Calculated properties

low-density amorphous InGaZnO4 (5.53 g/cm³), In atom (with a share of the trapped electrons; neighbours O at 2.10, 2.17, 2.23 and 2.36 Å; nearest metal In at 2.80 Å; 4.63 Å from the defect) at interstitial H (charge -1; as a hydroxyl; nearest metals Ga at 2.4 Å, In at 2.6 Å, In at 2.8 Å, Ga at 2.8 Å and In at 2.8 Å)
functional: r2SCAN meta-GGA
remark: not checked against measurements; a learned potential made the glass; the structure isn't a minimum in HSE06; metals trap two of the electrons, and in HSE06 such forms are almost never as stable as charge +1; includes a lasting rearrangement of the glass; without the cell's charged background, about 0.2 eV higher per unit of positive charge; with the core hole its sign may differ
initial-state ΔBE(In 1s) vs. the In mean in the defect-free film: 0.25 eV
initial-state ΔBE(In 1s) vs. the same atom without the defect: 0.03 eV